Calculated properties

At the GGA-PBE level, a neutral V_Al center (site 2 of 5) in ordered W₀.₅Mo₀.₅Al₅ in P312 (36-atom supercell, referenced to the pure elements) shows an E_form of 1.89 eV.
At the GGA-PBEsol level, YLuAl2O6 in R3 shows a Voigt–Reuss–Hill shear modulus of 83.07 GPa, an E_Hill of 216.8 GPa, a C11 of 332.1 GPa, a C12 of 153.7 GPa, a C13 of 121.6 GPa and a C33 of 241.8 GPa.
At the GGA-PBE level, a neutral C_N center in Nb₂CN in Pmmn (simulation box of 32 atoms) shows a density of states within about 0.4 eV of the Fermi energy of 0.391 states/eV per atom.
At the EAM (force field) level, the TiMo(010) surface in Cmme (9.1 Å thick layer) shows an E_surf of 1.75 J m-2.
According to r²SCAN, Na₄PdPtAs₄ in C2/m (remark: doubtful: it includes the strain energy of another functional's geometry) has a formation energy from the elements of -0.53 eV/atom.
According to GGA-PBEsol, Cs₂HgTeS in Pmc2₁ has a formation energy from the elements of -0.82 eV/atom.
According to r²SCAN, TiNi2AuZn2 in P4mm (remark: doubtful) has a largest on-site spin moment of 0.401 Bohr magnetons.
At the GGA-PBEsol level, a neutral V_Si center in ordered Ge₁.₅Si₁.₅N₄ in P6̄ (42-atom supercell, referenced to the pure elements) shows an E_form of 11.88 eV.